DFT results

We ran ωB97M-V//PBE0-D3(BJ) on the gas-phase reaction Cr(PF3)4 → Cr(PF3)3 + PF3 (remark: this method missed its lab check; unsure, as CCSD(T) disagrees; a ground state's spin is unsure) and found that its ΔGr at 500 K and 1 bar is 9 kJ/mol and its ΔGr at 700 K and 1 bar is -36 kJ/mol.
When the gas-phase reaction ZrCl3(NHtBu) → ZrCl3(NH2) + Me2C=CH2 is calculated with ωB97M-V//PBE0-D3(BJ) (remark: not checked against measurements), the ΔGr at 500 K and 1 bar is -23 kJ/mol.
We ran ωB97M-V//PBE0-D3(BJ) on the gas-phase reaction InMe3(NH3) → InMe3 + NH3 (remark: this method missed its lab check) and found that its ΔGr at 500 K and 1 bar is -8 kJ/mol and its ΔGr at 700 K and 1 bar is -35 kJ/mol.